Simulation summary

| Crystal | Case | Theory | Force pulling the MoF back (at 14.63 fs) [eV/Å] | Force pulling the MoF back (at 29.58 fs) [eV/Å] | Force pulling the MoF back (at 45.95 fs) [eV/Å] | Force pulling the MoF back (at 62.73 fs) [eV/Å] | Force pulling the MoF back (at 84.95 fs) [eV/Å] | Force pulling the MoF back (at 111.1 fs) [eV/Å] |
|---|---|---|---|---|---|---|---|---|
| initially bare Mo(110), then modified (added F: 1.2 per nm²) | recoil ejection of MoF from the surface, kick along the outward normal to the group MoF as a whole with ligands that it shared with its neighbours, which has 10 Mo-Mo and 2 F-Mo bonds to the surface and whose Mo lies 1.48 Å below the highest atom, 0.84 nm² cell at 0 K, one trajectory after a recoil of 9.008 eV | r2SCAN molecular dynamics | 3.43 | 3.07 | 2.11 | 2.21 | 2.07 | 1.60 |